| Crystal | Symmetry | experiment | Theory | Result |
|---|---|---|---|---|
| SnNbF6 | P-1 | - | r2SCAN+rVV10 | crystal density 4.34 g cm⁻³; decomposition energy (negative if stable) 105 meV/atom; cohesive energy 4.84 eV/atom |
| BeCN2 | Cmc21 | - | DFT-r2SCAN | crystal density 2.70 g cm⁻³; decomposition energy (negative if stable) -82 meV/atom; cohesive energy 5.84 eV/atom |
| Fe2Rh3Si | P4/mmm | - | DFT-r2SCAN | crystal density 9.46 g cm⁻³; decomposition energy (negative if stable) 70 meV/atom; cohesive energy 5.47 eV/atom; DOS at the Fermi level 0.48 per eV per atom |
| TaNbOs8 | C2 | - | DFT-r2SCAN | crystal density 20.24 g cm⁻³; decomposition energy (negative if stable) 12 meV/atom; cohesive energy 7.99 eV/atom; DOS at the Fermi level 0.55 per eV per atom |
| RuIr11 | Cmmm | - | DFT-r2SCAN | crystal density 21.68 g cm⁻³; decomposition energy (negative if stable) 6 meV/atom; cohesive energy 7.07 eV/atom; DOS at the Fermi level 0.77 per eV per atom |
| Cu3Nb2N3S | Cmcm | - | r2SCAN+rVV10 | crystal density 7.18 g cm⁻³; decomposition energy (negative if stable) 285 meV/atom; cohesive energy 5.29 eV/atom; DOS at the Fermi level 0.27 per eV per atom |
| Cu3FeGaRh3O9 | P3m1 | - | r2SCAN+U | crystal density 6.57 g cm⁻³; decomposition energy (negative if stable) 28 meV/atom |
| TiMo4Ga2 | Pmm2 | - | DFT-r2SCAN | crystal density 8.97 g cm⁻³; decomposition energy (negative if stable) 14 meV/atom; cohesive energy 4.96 eV/atom; DOS at the Fermi level 0.46 per eV per atom |
| Si3As2Se3 | P-1 | - | r2SCAN+rVV10 | crystal density 3.84 g cm⁻³; decomposition energy (negative if stable) 38 meV/atom; cohesive energy 3.88 eV/atom |
| NaAlTe2 | I-42d | - | r2SCAN+rVV10 | crystal density 3.84 g cm⁻³; cohesive energy 3.27 eV/atom |
| Y2BiSe | P63/mmc | - | DFT-r2SCAN | crystal density 6.95 g cm⁻³; decomposition energy (negative if stable) 34 meV/atom; cohesive energy 4.80 eV/atom; DOS at the Fermi level 0.55 per eV per atom |
| ZrTi2Ni3As | P4/nmm | - | DFT-r2SCAN | crystal density 7.29 g cm⁻³; decomposition energy (negative if stable) 169 meV/atom; cohesive energy 5.12 eV/atom; DOS at the Fermi level 0.56 per eV per atom |
| MgMnTe2 | P3m1 | - | r2SCAN+rVV10 | crystal density 4.36 g cm⁻³; decomposition energy (negative if stable) 74 meV/atom; cohesive energy 3.30 eV/atom |
| Sr3Ti2ReO9 | P-3m1 | - | r2SCAN+U | crystal density 6.27 g cm⁻³; decomposition energy (negative if stable) 13 meV/atom |
| BaY2TiO6 | Cmcm | - | DFT-r2SCAN | crystal density 5.48 g cm⁻³; decomposition energy (negative if stable) 92 meV/atom; cohesive energy 6.75 eV/atom |
| CoInGaO4 | R3m | - | r2SCAN+U | crystal density 6.24 g cm⁻³; decomposition energy (negative if stable) 10 meV/atom |
| Cu3ZnFe8O16 | P1 | - | r2SCAN+U | crystal density 5.34 g cm⁻³; decomposition energy (negative if stable) 39 meV/atom |
| Ti2MoN4 | P2/m | - | DFT-r2SCAN | crystal density 5.88 g cm⁻³; cohesive energy 6.18 eV/atom; DOS at the Fermi level 0.17 per eV per atom |
| MgPNS2 | Cmc21 | - | r2SCAN+rVV10 | crystal density 2.22 g cm⁻³; decomposition energy (negative if stable) 233 meV/atom; cohesive energy 4.01 eV/atom |
| CdCoFe2V2O10 | Pmn21 | - | DFT-r2SCAN | crystal density 4.32 g cm⁻³; decomposition energy (negative if stable) 73 meV/atom; cohesive energy 5.22 eV/atom |
| LiSiBO4 | Pc | - | DFT-r2SCAN | crystal density 2.77 g cm⁻³; decomposition energy (negative if stable) -5 meV/atom; cohesive energy 6.17 eV/atom |
| Sr3BiN | P63/mmc | - | DFT-r2SCAN | crystal density 5.54 g cm⁻³; decomposition energy (negative if stable) -167 meV/atom |
| Bi3OS2I3 | P31m | - | r2SCAN+rVV10 | crystal density 6.42 g cm⁻³; decomposition energy (negative if stable) 155 meV/atom; cohesive energy 2.85 eV/atom |
| PbFe4TeO9 | Pmc21 | - | r2SCAN+U | crystal density 5.70 g cm⁻³ |
| YGeO3 | P-1 | - | DFT-r2SCAN | crystal density 4.96 g cm⁻³; decomposition energy (negative if stable) 43 meV/atom; cohesive energy 6.10 eV/atom |
| AlZr3N5 | P21/m | - | DFT-r2SCAN | crystal density 5.36 g cm⁻³; decomposition energy (negative if stable) 51 meV/atom; cohesive energy 6.67 eV/atom |
| TaCoAs2 | P63/mmc | - | r2SCAN+rVV10 | crystal density 10.57 g cm⁻³; cohesive energy 5.27 eV/atom; DOS at the Fermi level 0.428 per eV per atom |
| tetragonal cobalt(II) selenide | P4/nmm | CoSe (P63/mmc): cohesive energy = 721 kJ/mol (heats of formation); CoSe (freboldite, P63/mmc): density = 7.7 g/cm³ (calculated from X-ray cell) | r2SCAN+rVV10 | crystal density 6.12 g cm⁻³; cohesive energy 4.05 eV/atom; DOS at the Fermi level 0.52 per eV per atom |
| GeV2S7 | P-1 | - | r2SCAN+rVV10 | crystal density 3.56 g cm⁻³; decomposition energy (negative if stable) 36 meV/atom; cohesive energy 4.27 eV/atom; DOS at the Fermi level 0.26 per eV per atom |
| NiW2O6 | P1 | - | r2SCAN+U | crystal density 8.25 g cm⁻³; decomposition energy (negative if stable) 129 meV/atom |
| MnNbP2O6 | P1 | - | r2SCAN+U+rVV10 | crystal density 4.14 g cm⁻³; decomposition energy (negative if stable) 82 meV/atom; DOS at the Fermi level 0.08 per eV per atom |
| CrMn2Pd | Cmcm | - | DFT-r2SCAN | crystal density 7.56 g cm⁻³; decomposition energy (negative if stable) 30 meV/atom; cohesive energy 3.75 eV/atom; DOS at the Fermi level 0.39 per eV per atom |